| Formula | Space group | System | Theory | Result | observed |
|---|---|---|---|---|---|
| LiBaP | P-6m2 | - | the Wannier-Mott model (on r2SCAN's masses and permittivity) | theoretical Eb of the optical-gap exciton 0.03 eV | - |
| silver(I) selenide (Ag2Se) | Cmcm | - | r2SCAN+D4 | volumetric mass density 7.89 g/cc; energy above the convex hull of competing phases 29 meV/atom | Ag2Se (P212121): density 8.216 g/cm³ (288 K) |
| HoLuSc2O6 | Amm2 | - | optB86b-vdW | formation energy per atom -3.72 eV per atom | - |
| Cd2AuGaO4 | P-3m1 | - | DFT (r2SCAN) | formation energy per atom -1.08 eV per atom | - |
| LaNi2Sn2 | I4/mmm | no spin | DFT (r2SCAN) | formation energy per atom -0.56 eV per atom | - |
| LiBeBN2 | P3m1 | - | hybrid DFT (HSE06) | theoretical VBM–CBM gap 5.36 eV | - |
| VMo2N3 | P63/mmc | - | DFT (r2SCAN) | formation energy per atom -0.74 eV per atom | - |
| Fe2CoPd | Fm-3m | - | DFT (r2SCAN) | theoretical VBM–CBM gap 0.00 eV | - |
| NaZr2VSe4 | R-3m | - | r2SCAN+rVV10 | volumetric mass density 5.79 g/cc; energy above the convex hull of competing phases 74 meV/atom; cohesive energy 4.97 eV per atom; density of states at the Fermi level 0.36 per eV per atom | - |
| Ba2Co2Al2F3 | P4/nmm | - | DFT (r2SCAN) | net magnetization 0.00 μ_B/atom | - |
| Cu3Ni2S12 | P2/m | - | r2SCAN+rVV10 | energy above the convex hull of competing phases 39 meV/atom; density of states at the Fermi level 0.35 per eV per atom | - |
| ordered Ba0.25Sr0.75S | Pm-3m | - | r2SCANh | theoretical direct band gap 3.34 eV; volumetric mass density 3.76 g/cc; energy above the convex hull of competing phases 29 meV/atom | - |